DFT results

Crystal  Symmetry  Theory  dNN(B–B) [Å]  Minimum iridium–boron bond distance d_min [Å]  Minimum tantalum–boron bond distance d_min [Å]
TaIrB3  No. 63  r2SCAN meta-GGA  1.80  2.18  2.43